{"compound": "(101) surface of α-cristobalite SiO2 with 4.9 Q³ silanols per nm²", "system": "reaction O-GaMe2* + MeNH2 → O-GaMe(NHMe)* + CH4 (co-reactant's ligand exchange; following O-H* + GaMe3 → O-GaMe2* + CH4; the grafted Ga is bonded to one O and one OH of the surface), computational cell spanning 1.63 nm^2", "method": "RPBE//r2SCAN+rVV10", "remark": "not checked against measurements; includes a rearrangement of the surface", "reactant adsorption energy (negative if bound) [eV]": -0.74}
{"compound": "H-Si(110) surface", "system": "reaction GeH3SiH3(g) + H* → GeH3* + SiH4(g) (exchange with a surface group; the molecule's Ge atom gives one of its own H atoms to the leaving group, and takes the surface's) at a surface Si atom, computational cell spanning 1.25 nm^2", "method": "rev-vdW-DF2//r2SCAN+rVV10", "remark": "not checked against measurements", "reactant adsorption energy (negative if bound) [eV]": -0.26, "E_rxn (non-interacting reactants to non-interacting products) [eV]": -0.22, "net energy change for adsorption plus surface reaction, starting from separated reactants and excluding product desorption [eV]": -0.40, "desorption energy of the gas-phase product [eV]": 0.18}
{"compound": "Ge(100)-(2×1), with one SH and one H on each dimer, and every SH on the same side of the row", "system": "etch step (*Ge)2(*GeH)Ge(SH) + HCl(g) → (*Ge)2GeCl(SH) + *GeH2 (HCl breaking the Ge-Ge dimer bond), at a site where one Ge atom starts bonded to S at 2.26, Ge at 2.45, Ge at 2.46, Ge at 2.50 Å, 1.28 nm² cell", "method": "RPBE//r2SCAN+rVV10", "remark": "not checked against measurements", "adsorption energy before reaction (negative if bound) [eV]": 0.00, "ΔE_rxn (separated reactants → product) [eV]": 0.41}